First-principles data

- InGa₂Al₃P₆ (P31m, No. 157): HSE03 calculated bandgap energy 2.1 eV
- wurtzite GaN (P63mc), (10-10) surface, 11.2 Å film: PBE0@PBE calculated bandgap energy 3.3 eV; vs expt.: bulk GaN (hexagonal, P63mc): band gap = 3.4 eV